Simulation summary

Formula & Symmetry & Case & Theory & Remark & E$_{vac}$ − E$_{F}$ [eV] & experiment \\
\hline
2H-Ag & - & (0001) facet, slab thickness = 4.8 Å & WC & - & 4.7 & Ag (Fm-3m): work function = 4.7 eV (mean of literature values) \\
CoAg & No. 166 & (11$\bar{2}$0) facet, slab thickness = 5.3 Å & PBEsol & - & 4.4 & - \\
InSb & No. 59 & (010) facet, slab thickness = 6.1 Å & LDA & - & 5.1 & InSb (F-43m): work function = 4.77 eV (300 K, photoelectric emission) \\
orthorhombic RuB$_{2}$ & - & (100) facet, slab thickness = 7.1 Å & LDA & - & 5.2 & - \\
Cu & - & (110) facet, slab thickness = 6.2 Å & PBEsol & - & 4.4 & work function = 4.7 eV (fcc, (110) face) \\
Y2Pd2Pb & P4/mbm & (100) surface, 7.7 Å film & PBEsol & - & 3.3 & - \\
C54 TiSi$_{2}$ & No. 70 & (001) facet, slab thickness = 6.4 Å & LDA & - & 4.1 & TiSi2 (Fddd): work function = 4 eV \\
ScInN2 & P4/mmm & (110) surface, 6.8 Å film & PBEsol & doubtful & 4.0 & - \\
BaCoNiAs$_{2}$ & No. 119 & (100) facet, slab thickness = 5.9 Å & PBEsol & - & 3.2 & - \\
CuBiOTe & No. 129 & (100) facet, slab thickness = 4.0 Å & PBE & - & 3.8 & - \\
Ni$_{2}$GeSi & No. 4 & (100) facet, slab thickness = 18.2 Å & r2SCAN & - & 4.7 & - \\
Nb2W2Mo & C2/m & (100) surface, 12.9 Å film & PBEsol & - & 3.3 & - \\